DFT results

amorphous Y2O3 on InAs
functional: r2SCAN
remark: a learned potential made the glass; this method failed its lab check
volumetric mass density of the gate dielectric: 4.997 g/cm3
ion-clamped dielectric constant of the insulator: 3.810

amorphous Al0.7Ti0.3O1.65/germanium
functional: r2SCAN
remark: a learned potential made the glass; this method failed its lab check
volumetric mass density of the gate dielectric: 3.057 g/cm3
ion-clamped dielectric constant of the insulator: 3.242